First-principles data

rev-vdW-DF2 gives Tl3TaS4 [I-43m] a total magnetic moment per atom of 0.00 μB/atom. HSEsol predicts that LiBaYAs2 [I-4m2, #119] has a total magnetic moment per atom of 0.00 μB/atom. r2SCAN+D4 gives As3S6I [P-1] a calculated minimum direct band gap of 1.67 eV. r²SCAN gives SrMnP2 [P21/m] a formation energy of -0.98 eV/atom.